Simulation summary

zinc blende boron monophosphide [F-43m], Ti incorporated on the B sublattice, off-centre Ti configuration, q = +1, n_def = 1 × 10^20 cm^-3, phonon–electron scattering omitted by PBEsol (partly with r2SCAN force constants) + T-matrix and Boltzmann transport (remark: the same calculation in r2SCAN missed its lab check on dopants that give free carriers; from a small supercell, whose images affect the defect strongly) => κL reduction at room temperature 70 %, increase in inverse thermal conductivity at room temperature 4.7 m K/kW
ZB gallium(III) arsenide, Sc incorporated on the Ga sublattice, with 1 × 10²⁰ cm⁻³ of charge-neutral defects by r2SCAN + T-matrix and Boltzmann transport (remark: this method missed its lab check) => κL reduction at room temperature 39 %, increase in inverse thermal conductivity at room temperature 15 m K/kW